PBE gives Y6O8Cl in P1, No. 1 (dopants far apart) a pairwise interaction energy ΔE_int (positive = repulsive) of 0.479 eV.

LDA predicts that a film with its surfaces parallel to the (11-20) planes of TiS (t ≈ 8 Å, outermost S atoms replaced with Se) has a magnetization M of 0.2 Bohr magnetons per atom.

HSE06@PBE gives SnSiO4 in Cmmm a calculated VBM–CBM gap of 4.1 eV.

PET-OMat-S (machine-learned potential) predicts that the (11-20) facet of Ag2CeAs2 in P-3m1, No. 164 (film 6.5 angstroms in thickness) has a surface energy of 0.8 J/m2.

PBEsol predicts that a (110) film of ZnS (about 10 Å thick) has a calculated minimum direct band gap of 2.387 eV.

PBEsol predicts that a chlorine substitutional on nitrogen (Cl_N) (site 5 of 5) in ordered Ta0.2Nb0.8N in Amm2, No. 38 (Cl doping level: 10%) has a cell length a of 2.897 Å, a unit cell dimension b of 2.961 Å, a c of 25.91 Å, an avg. dopant–NN distance (6 neighbors) of 2.352 Å and a volume change per atom of 4.388 %.

PBE gives GaAlPSb in P3m1, No. 156 a cell length a of 4.142 Å, a c of 6.847 Å, a calculated density of 4.071 g cm⁻³, an average nearest-neighbor distance of 2.473 Å and a smallest interatomic separation of 2.391 Å.

PET-OMAD-S+D3(BJ) (machine-learned potential) predicts that a 2D form of ordered W0.5Mo0.5Se2 in Pmmn, No. 59 (1-layer slab) has a cleavage energy of 0.9 J/m2.